- Mo1 Nb1 O8 V1 W1 [No. 47]: PBEsol (remark: doubtful) mean density of states in a window of roughly ±0.4 eV centred on EF 0.542 states/eV per atom
- Ag1 In3 Na2 S6 [No. 12], (010) face, 17.0 Å film: HSE06@PBE computed direct band gap 2.227 eV
- Ag3 Au1, (111)-oriented film, about 10 Å thick: LDA electron work function 5.0 eV
- Pt2 S2 Se4 Sn1 [No. 5], 2D form, 2 layers: r2SCAN+D3(BJ) cleavage energy Ecl 0.3 J m-2
- In2 N4 Sc1 Y1 [No. 166]: r2SCAN computed largest spacing between adjacent energy levels near the Fermi level 2.383 eV, computed energy gap between occupied and unoccupied states 2.383 eV
- Hg1 I4 Li2 [No. 111], neutral V_I, 28-atom cell, from the pure elements: LDA (remark: doubtful: it includes the strain energy of another functional's geometry) energy of formation 3.1 eV
- Br1 Cl2 Cs1 Ge1 [No. 8]: r2SCAN atomic volume 34 Å³ per atom
- Ni6 Pt1 [No. 12], (100) face, 14.9 Å film: PBEsol mean density of states in a window of roughly ±0.2 eV centred on EF 1.625 states/eV per atom, spin polarization near EF -72.58 %, largest local magnetic moment (spin contribution) 0.728 Bohr magnetons
- O4 Si1 Ti1 [No. 65], (010) face, 12.7 Å film: PBE electron affinity 6.5 eV
- InGa2AsSb2 [P3m1], (11-20) surface, 8.8 Å film: SevenNet-l3i5 (machine-learned potential) specific surface energy 0.3 J m-2
- Hf2 N2 S1 [No. 194], (11-20) face, 3.6 Å film: PBEsol average nearest-neighbor distance ⟨dNN⟩ 2.114 Å, distance between the top and bottom atomic planes of the slab 2.472 Å, separation of the closest pair of atoms 2.003 Å
- In8AlGaP2As8 [Pm]: PBE E_form -0.3 eV per atom
- La1 Zn2 [No. 74], (110) face, 5.9 Å film: PBEsol average nearest-neighbor distance ⟨dNN⟩ 2.713 Å, distance between the top and bottom atomic planes of the slab 5.001 Å, separation of the closest pair of atoms 2.560 Å
- Hg1 Na4 P2 [No. 166], Si_P, 1 in 8: PBE0 computed largest spacing between adjacent energy levels near the Fermi level 0.821 eV, computed energy gap between occupied and unoccupied states 0.000 eV, total spin moment ms of the cell 1 Bohr magnetons, largest local magnetic moment (spin contribution) 0.220 Bohr magnetons
- Bi1 Li2 Nb1 O6 [No. 148], (11-20) face, 5.2 Å film: HSE03 electron affinity 5.3 eV
- Br1 P1 Ti1 [No. 156], Ge_P, 1 in 9: r2SCAN+D3(BJ) unit-cell parameter a 3.525 Å, c-axis length 6.075 Å, average of the 3 shortest interatomic distances from the doping site 2.569 Å, change in cell volume per atom -0.213 %
- Mg7 O8 Zn1 [No. 10], F_O (site 4 of 4), 1 in 16: PBEsol substitution energy 2.2 eV
- Pd1 Pt1 Si2 [No. 31]: rev-vdW-DF2 mean density of states in a window of roughly ±0.2 eV centred on EF 0.241 states/eV per atom
- Hf4 Lu1 Y1 Zr2 [No. 25]: PBE mean density of states in a window of roughly ±0.4 eV centred on EF 0.945 states/eV per atom
- Mg1 Pb4 S6 Sn1 [No. 10]: PET-OMAD-S (machine-learned potential) E_form -0.7 eV per atom
- ferroelectric LiTaO3 [No. 161], Nb_Ta, 1 in 8: PBE unit-cell parameter a 5.192 Å, c-axis length 13.93 Å, average of the 6 shortest interatomic distances from the doping site 2.011 Å, change in cell volume per atom 0.019 %
- O6 Pb2 Ti1 Zr1 [No. 44]: mBJ orientationally averaged effective hole mass (harmonic average) 0.658 m_0
- Li1 O2 Sc1 [No. 92], (001) face, 6.6 Å film: r2SCAN specific surface energy 1.3 J m-2
- 1T-PtTe2, (11-20) face, 8.1 Å film: LDA specific surface energy 1.0 J m-2